We ran PBE0-D3(BJ)//ωB97X-D3(BJ) on the gas-phase dissociative ionization e⁻ + thd → (CH3)3CCCHC(O)C(CH3)3⁺ + O + 2 e⁻ (parent molecule: the neutral radical of the 2,2,6,6-tetramethyl-3,5-heptanedionato ligand) (remark: not checked against measurements) and found that its minimum energy thermochemically required for the reaction at 0 K is 12.22 eV.
We ran r2SCAN-D4//ωB97X-D3(BJ) on the gas-phase dissociative ionization e⁻ + AlMe(NEt2) → AlMe⁺ + NEt2 + 2 e⁻ (remark: not checked against measurements) and found that its minimum energy thermochemically required for the reaction at 0 K is 9.99 eV.